Computed values

gaseous [CuI]2, name: copper monoiodide dimer; ωB97X-D3(BJ); Cu-Cu distance 2.429 Å; shortest Cu-I distance 2.515 Å
gaseous [(CuCl)2]⁻, doublet, rearranged, anion of: copper monochloride dimer; ωB97X-D3(BJ); Cu-Cu distance 2.661 Å; shortest Cu-Cl distance 2.138 Å